Simulation summary

| Formula | System | Theory | Remark | Result |
|---|---|---|---|---|
| amorphous InGaZnO4 | Zn atom (bonded to 4 O; 3.77 Å from the defect) at interstitial H (charge +1; as a hydroxyl; nearest metals Zn at 2.4 Å, In at 2.7 Å, In at 2.9 Å, Zn at 2.9 Å and In at 2.9 Å) | HSE06 on r2SCAN geometries | such values missed their lab check; a learned potential made the glass; includes a lasting rearrangement of the glass | quadrupole coupling C_Q of ⁶⁷Zn 26.6 MHz |
| a-Ga-Zn-O (cation ratio Ga:Zn = 1:5) | Zn atom (bonded to 5 O at 2.05 to 2.18 Å), melt-quench model no. 1, without defects | HSE06 on r2SCAN geometries | such values missed their lab check; a learned potential made the glass | quadrupole coupling C_Q of ⁶⁷Zn 15.8 MHz |
| amorphous In-Zn oxide (In:Zn = 1:3) | Zn atom (bonded to 3 O at 1.86 to 1.97 Å), defect-free, quenched sample 1 | LAK on r2SCAN geometries | such values missed their lab check; a learned potential made the glass | quadrupole coupling C_Q of ⁶⁷Zn 56.3 MHz |
| amorphous Ga-Zn oxide (Ga:Zn = 1:2) | Zn atom (bonded to 4 O; 2.70 Å from the defect) at an O vacancy (charge 0; the missing O was bonded to 2 Ga and 1 Zn; nearest metals Ga at 1.5 Å, Ga at 1.6 Å, Zn at 2.0 Å, Zn at 2.7 Å and Zn at 3.6 Å) | LAK on r2SCAN geometries | such values missed their lab check; a learned potential made the glass | quadrupole coupling C_Q of ⁶⁷Zn 21.8 MHz |
| a-In–Ga–Zn–O with cation ratio In:Ga:Zn = 1:3:6 | Zn atom (bonded to 4 O; 3.55 Å from the defect) at an O vacancy holding one H (charge +1; as H on metal; the missing O was bonded to 1 In, 1 Ga and 1 Zn; nearest metals Ga at 2.0 Å, Zn at 2.3 Å, In at 2.7 Å, Zn at 3.3 Å and Zn at 3.5 Å) | HSE06 on r2SCAN geometries | such values missed their lab check; a learned potential made the glass; includes a lasting rearrangement of the glass | quadrupole coupling C_Q of ⁶⁷Zn -15.4 MHz |
| a-In–Ga–Zn–O with cation ratio In:Ga:Zn = 2:2:1 | Zn atom (bonded to 3 O at 1.90 to 2.00 Å), melt-quench model no. 7, without defects | r2SCAN with semicore states | such values missed their lab check; a learned potential made the glass | quadrupole coupling C_Q of ⁶⁷Zn 41.6 MHz |
| a-In-Zn-O (cation ratio In:Zn = 1:1) | Zn atom (bonded to 4 O at 1.95 to 2.03 Å), melt-quench model no. 2, without defects | r2SCAN with semicore states | such values missed their lab check; a learned potential made the glass | quadrupole coupling C_Q of ⁶⁷Zn 23.4 MHz |
| a-In–Ga–Zn–O with cation ratio In:Ga:Zn = 1:1:4 | Zn atom (bonded to 5 O at 1.92 to 2.38 Å), melt-quench model no. 2, without defects | r2SCAN with semicore states | such values missed their lab check; a learned potential made the glass | quadrupole coupling C_Q of ⁶⁷Zn -16.5 MHz |
| a-In-Zn-O (cation ratio In:Zn = 1:2) | Zn atom (bonded to 4 O; to 5 O without the defect; 2.25 Å from the defect) at an O vacancy (charge +2; the missing O was bonded to 2 In and 2 Zn; nearest metals In at 2.2 Å, Zn at 2.3 Å, Zn at 2.4 Å, In at 2.6 Å and Zn at 3.4 Å) | r2SCAN | such values missed their lab check; a learned potential made the glass; includes a lasting rearrangement of the glass | quadrupole coupling C_Q of ⁶⁷Zn 35.5 MHz; field-gradient asymmetry η 0.14 |